Simulation summary

Calculations on a C atom (in a molecule with no bond to the surface; bonded to 3 H and Si; one of 6 alike) of intact adsorbed SiMe3(NHSiMe3) on bare Ir(111) (coverage 0.98 per nm²) with r2SCAN+rVV10 (remark: at best metastable, as a reacted form is lower) yield a bond length C-H of 1.09 Å, a bond length C-Si of 1.87 Å and a height above the adsorbate-free surface's top heavy atom of 6.0 Å.
With r2SCAN+rVV10, we obtain for a C atom (bonded to H and 2 C, and to Ta of the surface) of intact adsorbed Pt(MeCp)Me3 on distorted form of the adsorbate-free c-TaN(100) surface (coverage = 0.65/nm2) (remark: the thin slab distorts; the surface is metastable, as it has a lower form; partly dissociated, with a bond stretched by over 18%) a bond length C-H of 1.10 Å, a bond length C-C of 1.46 Å, a bond length C-Ta (to the surface) of 2.32 Å and a height above the adsorbate-free surface's top heavy atom of 1.7 Å.
Calculations on a C atom (bonded to H, 2 C and Co) of intact adsorbed CoCp(CO)2 on clean TiN(100) slab (coverage = 0.86/nm2) with r2SCAN+rVV10 (remark: partly dissociated, with a bond stretched by over 18%) yield a bond length C-H of 1.12 Å, a shortest bond length C-C of 1.42 Å, a longest bond length C-C of 1.43 Å, a bond length C-Co of 2.28 Å and a height above the adsorbate-free surface's top heavy atom of 2.6 Å.
With r2SCAN+rVV10, we obtain for a C atom (bonded to 2 H, O and C) of intact adsorbed EtOH on amorphous Ta2O5 surface with OH at an areal density of 4.7 nm⁻² (coverage = 0.79/nm2) (remark: one small patch, and a learned potential made the glass; the surface is metastable, as it has a lower form) a bond length C-H of 1.09 Å, a bond length C-O of 1.46 Å, a bond length C-C of 1.51 Å and a height above the adsorbate-free surface's top heavy atom of -0.2 Å.